First-principles data

Within HSE, the sodium ytterbium scandium sulfide NaYbScS3 (C2/m) is found to have a theoretical band gap of 1.33 eV. BaBF5 (P21) was studied in DD-RSH-CAM with spin-orbit coupling, where its theoretical band gap equals 14.05 eV. Au2SbSe3 (P-1) was studied in r2SCAN+rVV10, where its theoretical band gap equals 0.56 eV. CoPtGa2O6 (R3) was studied in r2SCAN+U, where its theoretical band gap equals 2.15 eV. Within r²SCAN, the lanthanum zirconium nitride La3ZrN4 (C2/c) is found to have a theoretical band gap of 0.00 eV. Within r²SCAN, the tantalum molybdenum carbide Ta5Mo2C5 (I4/mmm) is found to have a theoretical band gap of 0.00 eV. Within r²SCAN, the barium hafnium oxide Ba3HfO5 (Amm2) is found to have a theoretical band gap of 3.16 eV. Within r2SCAN+U, VMnSiO4 (Pnma) is found to have a theoretical band gap of 2.18 eV.